| compound | system | theory | remark | result |
|---|---|---|---|---|
| amorphous Al2O3 with 7.2 OH per nm² | reaction nPrCOOH → C4H7O2* + H* (by O-H scission; nPrCOOH = butanoic acid), 1.11 nm² cell | ωB97M-V//r²SCAN+rVV10 | r2SCAN+rVV10 missed its lab check on barriers; one patch of a glass that a learned potential made; the slab has a lower form | Ea from the adsorbed state 0.35 eV; ETS relative to the separated reactants -1.13 eV |
| Na₂Si₂O₅ (amorphous) | reaction Si-O + H2O → Si-OH + H-O of one molecule with one Si-O bond, for a representative 1.63 Å bond between the Si under attack (bound to 4 O) and the leaving-group O (bound to 2 Si and 1 Na, at 117° and 122° to the bond) | r²SCAN on r²SCAN+rVV10 geometries | barely checked against measurements; a learned potential made the glass; other bonds change too; probably about 0.2 eV too low, to judge by coupled cluster on molecules; the search is unsure in glasses with a metal; the highest of 2 saddles; includes the molecule's move from another atom, where it may react more easily; a higher saddle may lie on the way | activation energy Ea from the lowest-energy pre-reaction state at the bond 2.17 eV |
| Ge(111)-H surface | reaction BCl3(g) + H* → BCl2* + HCl(g) (exchange with a surface group; the two bonds swap partners) at a surface Ge atom, 1.25 nm² surface cell | r²SCAN+rVV10 | not checked against measurements | activation barrier from the adsorbed state 1.33 eV; ETS relative to separated reactants 1.13 eV; reverse barrier from the adsorbed products 0.74 eV; effective energy barrier including the desorption step (largest climb from any state to any later state) 1.33 eV |
| a-SiO₂ (4.1 Si-CH₃/nm²) | reaction Ru(tmm)(CO)3 → RuC7H6O3(CH3)* (in which the surface's Si-C bond parts, with what it took from the surface in brackets; Ru(tmm)(CO)3 = tricarbonyl(trimethylenemethane)ruthenium), 1.45 nm² supercell | r²SCAN+rVV10 | this method missed its lab check on barriers; may include the release of crowding strain; one patch of a glass that a learned potential made; the saddle may be that of another motion; the slab may have a lower form | Ea from the adsorbed state 3.53 eV; ETS relative to the separated reactants 2.99 eV |
| Si(001)-(2×1):H surface, apart from the reacting sites | reaction SiH2* → Si* + H2(g) (elimination from an adsorbed fragment; the group's H leaves with one of its own H atoms) bridging neighbouring atoms of two dimers in one row (Si and Si), 2.36 nm² surface cell | ωB97M-V//r²SCAN+rVV10 | not checked against measurements | barrier height 2.08 eV; reverse barrier from the adsorbed products 0.65 eV |
| Si(001)-(2×1):H surface, apart from the reacting sites | reaction SiH2Cl2(g) → SiH2Cl* + Cl* (dissociative adsorption; SiH2Cl goes to the P atom and Cl to the Si atom) at the two atoms of one dimer (bare Si and bare P), 2.36 nm² surface cell | RPBE//r²SCAN+rVV10 | r2SCAN+rVV10 missed its lab check on barriers; a barrierless path may exist | activation barrier from the adsorbed state 1.10 eV; ETS relative to separated reactants 1.29 eV; backward reaction barrier 1.19 eV; overall energy barrier (largest rise from any state to a later one) 1.29 eV |
| amorphous HfO2 with 6.7 OH per nm² | reaction Si(nBu)(OH)3 → C4H11O3Si* + H* (by O-H scission; Si(nBu)(OH)3 = butyltrihydroxysilane), 1.19 nm² cell | rev-vdW-DF2//r²SCAN+rVV10 | r2SCAN+rVV10 missed its lab check on barriers; one patch of a glass that a learned potential made; other bonds change too | Ea from the adsorbed state 0.25 eV; ETS relative to the separated reactants -1.39 eV |
| amorphous Si₃N₄ with 4.3 NH₂ and 4.3 NH per 100 Å² of surface | reaction C5H9O2* + H* → tBuCOOH at a full inhibitor layer of pivalic acid (bound by tBuCOOH + NH2* → C5H9O2* + NH3; 3.4 per nm²), 1.16 nm² supercell | r²SCAN+rVV10 | this method missed its lab check on layers' densities and losses; a higher saddle may lie on the way; its edge-sharing tetrahedra may be unusually reactive; one patch of a glass that a learned potential made; the slab has a lower form | activation energy Ea 3.13 eV |